DFT results

Task: estimate the r²SCAN result for a Zn atom (bonded to 4 O; to 5 O without the defect; 3.44 Å from the defect) at an O vacancy (charge 0; the missing O was bonded to 2 In and 1 Zn; nearest metals In at 1.6 Å, In at 1.9 Å, Zn at 3.4 Å, Zn at 3.4 Å and Zn at 3.5 Å) in low-density amorphous structure of InGaZnO4 at 5.53 grams per cubic centimetre (remark: such values missed their lab check; a learned potential made the glass).
Answer: ⁶⁷Zn quadrupole coupling C_Q (eQV_zz/h) -23.5 MHz and asymmetry ηQ of the quadrupole coupling tensor 0.68

Task: estimate the HSE06 on r²SCAN geometries result for a Zn atom (bonded to 4 O; 3.98 Å from the defect) at an O vacancy holding one H (charge -1; as H on metal; the missing O was bonded to 1 In and 3 Zn; nearest metals Zn at 1.8 Å, Zn at 2.2 Å, In at 2.3 Å, Zn at 2.5 Å and Zn at 3.1 Å) in amorphous In-Zn oxide (In:Zn = 1:5) (remark: such values missed their lab check; a learned potential made the glass; it may ionize in a larger cell; metals trap two of the electrons, and in HSE06 such forms are almost never as stable as charge +1; the sign means little, as η is near 1).
Answer: ⁶⁷Zn quadrupole coupling C_Q (eQV_zz/h) -36.2 MHz

Task: estimate the LAK on r²SCAN geometries result for a Zn atom (bonded to 4 O; 3.70 Å from the defect) at an O vacancy (charge +2; the missing O was bonded to 1 In, 1 Ga and 1 Zn; nearest metals Ga at 1.9 Å, In at 2.1 Å, Zn at 2.3 Å, Zn at 3.2 Å and Zn at 3.3 Å) in amorphous In-Ga-Zn oxide (In:Ga:Zn = 1:1:4) (remark: such values missed their lab check; a learned potential made the glass; includes a lasting rearrangement of the glass).
Answer: ⁶⁷Zn quadrupole coupling C_Q (eQV_zz/h) 24.1 MHz

Task: estimate the r²SCAN result for a Zn atom (bonded to 5 O; to 4 O without the defect; 2.48 Å from the defect) at interstitial H (charge +1; as a hydroxyl; nearest metals Zn at 2.5 Å, Zn at 2.5 Å, In at 2.5 Å, Ga at 2.8 Å and Ga at 2.8 Å) in amorphous In-Ga-Zn oxide (In:Ga:Zn = 4:2:3) (remark: such values missed their lab check; a learned potential made the glass).
Answer: ⁶⁷Zn quadrupole coupling C_Q (eQV_zz/h) 30.3 MHz and asymmetry ηQ of the quadrupole coupling tensor 0.69

Q: What does HSE06 on r²SCAN geometries give for a Zn atom (neighbours O at 1.87, 2.01, 2.03 and 2.12 Å; nearest metal Zn at 2.83 Å; 2.14 Å from the defect) at an O vacancy (charge +2; the missing O was bonded to 2 In and 1 Zn; nearest metals Zn at 2.1 Å, In at 2.4 Å, In at 2.4 Å, Zn at 3.0 Å and In at 3.3 Å) in amorphous In-Ga-Zn oxide (In:Ga:Zn = 5:1:6) (remark: such values missed their lab check; a learned potential made the glass; includes a lasting rearrangement of the glass)?
A: The ⁶⁷Zn quadrupole coupling C_Q (eQV_zz/h) is 33.3 MHz and the asymmetry ηQ of the quadrupole coupling tensor is 0.64.

Task: estimate the LAK on r²SCAN geometries result for a Zn atom (bonded to 4 O; 2.76 Å from the defect) at an O vacancy holding two H (charge 0; as two H on metals; the missing O was bonded to 1 Ga and 3 Zn; nearest metals Zn at 2.0 Å, Zn at 2.1 Å, Ga at 2.6 Å, Zn at 2.8 Å and Zn at 3.3 Å) in In-Ga-Zn oxide (amorphous, 1:3:6 metal atomic ratio) (remark: such values missed their lab check; a learned potential made the glass).
Answer: ⁶⁷Zn quadrupole coupling C_Q (eQV_zz/h) 20.2 MHz

Task: estimate the HSE06 on r²SCAN geometries result for a Zn atom (bonded to 4 O; 2.83 Å from the defect) at an O vacancy (charge 0; the missing O was bonded to 1 Ga and 2 Zn; nearest metals Ga at 1.6 Å, Zn at 1.7 Å, Zn at 2.4 Å, Zn at 2.8 Å and Zn at 2.8 Å) in amorphous Ga-Zn-O with Ga:Zn = 1:5 (remark: such values missed their lab check; a learned potential made the glass).
Answer: ⁶⁷Zn quadrupole coupling C_Q (eQV_zz/h) 17.5 MHz

Q: What does HSE06 on r²SCAN geometries give for a Zn atom (bonded to 5 O; 2.60 Å from the defect) at interstitial H (charge +1; as a hydroxyl; nearest metals Ga at 2.3 Å, Zn at 2.6 Å, Ga at 2.9 Å, In at 3.1 Å and Ga at 3.2 Å) in In-Ga-Zn oxide (amorphous, 2:2:1 metal atomic ratio) (remark: such values missed their lab check; a learned potential made the glass; includes a lasting rearrangement of the glass)?
A: The ⁶⁷Zn quadrupole coupling C_Q (eQV_zz/h) is 8.7 MHz.